DFT results

r2SCAN+rVV10 predicts that an Al atom (bonded to 2 C and Cl, and to O of the surface) of intact adsorbed AlMe2Cl on hydroxylated α-Al2O3(0001), with 15.3 bridging OH per nm² (coverage 0.73 per nm²) has a d_min(Al–C) of 1.97 Å, an Al-C bond length (max) of 1.98 Å, a bonded Al–Cl distance of 2.23 Å, an adsorbate–substrate bond distance d(Al–O) of 1.90 Å and a height z (z = 0 at the top heavy atom of the adsorbate-free surface) of 2.0 Å.
r2SCAN+rVV10 predicts that an Al atom (in C2H6Al; bonded to 2 C, and to 2 O of the surface) of reacted AlMe3 (split into C2H6Al (on O) and CH3 (on Si)) on a-SiO2 (4.1 OH/nm²) (adsorbed at an areal density of 0.69/nm²) (remark: one small patch, and a learned potential made the glass; the surface is metastable, as it has a lower form; other products may be lower) has a d_min(Al–C) of 1.96 Å, an Al-C bond length (max) of 1.97 Å, a d_min(Al_ads–O_surf) of 1.75 Å, a maximum Al–O bond distance to the substrate of 2.04 Å and a height z (z = 0 at the top heavy atom of the adsorbate-free surface) of -0.4 Å.
r2SCAN+rVV10 gives an Al atom (in C4H10Al; bonded to 2 C, and to 2 O of the surface) of the adsorbed product of the step O-H* + AlEt3 → O-AlEt2* + C2H6 on a-HfO2 (6.7 OH/nm²) (adsorbed at an areal density of 0.84/nm²) (remark: one small patch, and a learned potential made the glass; the product may have lower forms) a d_min(Al–C) of 1.96 Å, an Al-C bond length (max) of 1.99 Å, a d_min(Al_ads–O_surf) of 1.82 Å, a maximum Al–O bond distance to the substrate of 1.85 Å and a height z (z = 0 at the top heavy atom of the adsorbate-free surface) of 0.3 Å.
r2SCAN+rVV10 predicts that an Al atom (in C4H10Al; bonded to 2 C, and to 2 N of the surface) of the adsorbed product of the step N-H* + AlEt3 → N-AlEt2* + C2H6 on AlN(10-10) with coadsorbed NH2 and H, one on each first-layer Al and N atom, respectively (adsorbed at an areal density of 1.08/nm²) (remark: the product may have lower forms) has a d_min(Al–C) of 2.01 Å, an Al-C bond length (max) of 2.02 Å, an adsorbate–substrate bond distance d(Al–N) of 1.96 Å and a height z (z = 0 at the top heavy atom of the adsorbate-free surface) of 0.2 Å.
r2SCAN+rVV10 predicts that an Al atom (in C2H6Al; bonded to 2 C, and to 2 O of the surface) of the adsorbed product of the step O-H* + AlMe3 → O-AlMe2* + CH4 on a-InGaZnO4 (6.9 OH/nm²) (adsorbed at an areal density of 0.86/nm²) (remark: one small patch, and a learned potential made the glass; the surface is metastable, as it has a lower form; the product may have lower forms) has a d_min(Al–C) of 1.96 Å, an Al-C bond length (max) of 1.97 Å, a d_min(Al_ads–O_surf) of 1.82 Å, a maximum Al–O bond distance to the substrate of 1.86 Å and a height z (z = 0 at the top heavy atom of the adsorbate-free surface) of 0.5 Å.
r2SCAN+rVV10 predicts that an Al atom (in C4H10Al; bonded to 2 C, and to 2 Ni of the surface) of reacted AlEt3 (split into C4H10Al (on Ni) and C2H5 (on Si)) on NiSi(010) (clean surface, Pnma indexing, b = shortest axis) (adsorbed at an areal density of 0.89/nm²) (remark: the thin slab distorts; the surface is metastable, as it has a lower form; other products may be lower) has a d_min(Al–C) of 1.97 Å, an Al-C bond length (max) of 2.13 Å, a d_min(Al_ads–Ni_surf) of 2.32 Å, a maximum Al–Ni bond distance to the substrate of 2.46 Å and a height z (z = 0 at the top heavy atom of the adsorbate-free surface) of 1.8 Å.
r2SCAN+rVV10 gives an Al atom (bonded to 3 C, and to 3 Cu of the surface) of intact adsorbed AlMe3 on bare Cu(111) (coverage 1.14 per nm²) a d_min(Al–C) of 1.98 Å, an Al-C bond length (max) of 2.12 Å, a d_min(Al_ads–Cu_surf) of 2.52 Å, a maximum Al–Cu bond distance to the substrate of 2.62 Å and a height z (z = 0 at the top heavy atom of the adsorbate-free surface) of 2.2 Å.